DFT results

[r2SCAN+rVV10] amorphous In57Ge22Sn13Si8 oxide (remark: a learned potential made the glass): mass per unit volume = 5.951 g/cc, tensile modulus = 100 GPa, ⟨CN_cation⟩ = 5.29, average nearest-neighbor bond length = 2.047 angstrom, per-atom formation energy = -1.87 eV atom⁻¹
[r2SCAN with HSE06's shift] a-ZrO₂-HfO₂-La₂O₃ (molar ratio 47.4:37:15.6) (remark: a learned potential made the glass): computed Tauc gap energy E_T = 5.22 eV, index of refraction (n) for 633 nm light = 2.117
[r2SCAN] a-Si₀.₇₄Al₀.₂₆O₀.₉₉N₀.₅₈ (remark: a learned potential made the glass): static dielectric constant = 6.85
[r2SCAN+rVV10] a-Se₅₉S₂₁As₁₄Si₆ (remark: a learned potential made the glass): mass per unit volume = 3.672 g/cc, tensile modulus = 11.8 GPa, mean coordination number = 2.26, average nearest-neighbor bond length = 2.313 angstrom, per-atom formation energy = -0.0708 eV atom⁻¹
[r2SCAN with HSE06's shift] a-Te₃₅Se₂₉Ge₂₅As₁₁ (remark: a learned potential made the glass; this method failed a lab check: Tauc gap, between like materials): computed Tauc gap energy E_T = 0.899 eV
[r2SCAN+rVV10] amorphous Si58Zr24Al18 oxide (remark: a learned potential made the glass): mass per unit volume = 3.035 g/cc, tensile modulus = 77.2 GPa, ⟨CN_cation⟩ = 4.41, average nearest-neighbor bond length = 1.789 angstrom, per-atom formation energy = -3.12 eV atom⁻¹
[r2SCAN with HSE06's shift] a-Ta₂O₅-SrO-HfO₂-SiO₂ (molar ratio 33.3:36:24:6.7) (remark: a learned potential made the glass): computed Tauc gap energy E_T = 4.97 eV, index of refraction (n) for 633 nm light = 1.969
[r2SCAN+rVV10] a-B₂O₃-Al₂O₃-SiO₂ (molar ratio 59:31.4:9.5) (remark: a learned potential made the glass): mass per unit volume = 2.228 g/cc, tensile modulus = 51.0 GPa, ⟨CN_cation⟩ = 3.53, average nearest-neighbor bond length = 1.557 angstrom, per-atom formation energy = -2.74 eV atom⁻¹
[r2SCAN] a-La₂O₃-Al₂O₃-HfO₂-Sc₂O₃ (molar ratio 35.8:20.3:37.4:6.5) (remark: a learned potential made the glass): static dielectric constant = 20.1
[r2SCAN with HSE06's shift] a-La₂O₃-HfO₂ (molar ratio 37.9:62.1) (remark: a learned potential made the glass): computed Tauc gap energy E_T = 5.36 eV, index of refraction (n) for 633 nm light = 2.066
[r2SCAN] a-ZrO₂-HfO₂-La₂O₃ (molar ratio 55:39.2:5.8) (remark: a learned potential made the glass): static dielectric constant = 21.7
[r2SCAN+rVV10] a-Ge₃₅As₃₄Se₃₁ (remark: a learned potential made the glass): mass per unit volume = 4.752 g/cc, tensile modulus = 33.3 GPa, mean coordination number = 3.03, average nearest-neighbor bond length = 2.459 angstrom, per-atom formation energy = -0.0259 eV atom⁻¹
[r2SCAN with HSE06's shift] a-S₇₃Sb₁₂As₈Ge₇ (remark: a learned potential made the glass): index of refraction (n) for 1550 nm light = 2.377
[r2SCAN+rVV10] amorphous C69Si31 at 2.924 g/cm³ (remark: a learned potential made the glass): tensile modulus = 318 GPa, average nearest-neighbor bond length = 1.769 angstrom, per-atom formation energy = 0.482 eV atom⁻¹, scalar pressure = 3.6 GPa
[r2SCAN with HSE06's shift] a-Hf₀.₅₆Al₀.₃Si₀.₁₄O₁.₁₅N₀.₄₇ (remark: a learned potential made the glass): computed Tauc gap energy E_T = 4.30 eV, index of refraction (n) for 633 nm light = 2.090
[r2SCAN] amorphous Ta90Si10 oxide (remark: a learned potential made the glass): static dielectric constant = 16.2
[r2SCAN+rVV10] a-ZrO₂-WO₃ (molar ratio 67:33) (remark: a learned potential made the glass): mass per unit volume = 5.805 g/cc, tensile modulus = 94.9 GPa, ⟨CN_cation⟩ = 6.03, average nearest-neighbor bond length = 2.050 angstrom, per-atom formation energy = -3.09 eV atom⁻¹
[r2SCAN with HSE06's shift] a-In₂O₃-GeO₂-SnO₂-Al₂O₃ (molar ratio 34.3:29.2:24.8:11.7) (remark: a learned potential made the glass): computed Tauc gap energy E_T = 2.70 eV, index of refraction (n) for 633 nm light = 1.968
[r2SCAN with HSE06's shift] a-Ta₂O₅-Nb₂O₅ (49 mol% Nb₂O₅, balance Ta₂O₅) (remark: a learned potential made the glass): computed Tauc gap energy E_T = 4.30 eV, index of refraction (n) for 633 nm light = 2.141
[r2SCAN] Zr₅₇Ni₄₃ metallic glass (remark: a learned potential made the glass): mass per unit volume = 7.343 g/cc, mean coordination number = 12.2, average nearest-neighbor bond length = 2.920 angstrom, per-atom formation energy = -0.261 eV atom⁻¹
[r2SCAN] amorphous Ge50Si13Se37 (remark: a learned potential made the glass): static dielectric constant = 16.1
[r2SCAN] amorphous W50Y50 (remark: a learned potential made the glass): mass per unit volume = 9.442 g/cc, mean coordination number = 12.2, average nearest-neighbor bond length = 3.213 angstrom, per-atom formation energy = 0.391 eV atom⁻¹
[r2SCAN with HSE06's shift] a-As₄₈Se₄₇Ag₅ (remark: a learned potential made the glass): index of refraction (n) for 1550 nm light = 3.266
[r2SCAN with HSE06's shift] a-Al₂O₃-HfO₂-SiO₂ (molar ratio 25:37.5:37.5) (remark: a learned potential made the glass): computed Tauc gap energy E_T = 6.05 eV, index of refraction (n) for 633 nm light = 1.748